Calculated properties

loss of one H atom from adsorbed CH₃C(C)C(CH₂)CH₂ to the Ru(101̄5) surface, leaving CH₃C(C)C(CH)CH₂* and H*; r²SCAN+rVV10//rev-vdW-DF2 (remark: not checked against measurements); energy change of the surface reaction, each species adsorbed on its own 0.15 eV
conversion of surface-bound Zn(C₂H₅)₂F and MoOF₃ into surface-bound MoO(C₂H₅)F₃ and Zn(C₂H₅)F on Mo(110); optB88-vdW//rev-vdW-DF2 (remark: this method puts whole depositions too far uphill; a bond is so stretched that an adsorbate may be little more than its pieces); energy change of the surface reaction, each species adsorbed on its own 0.04 eV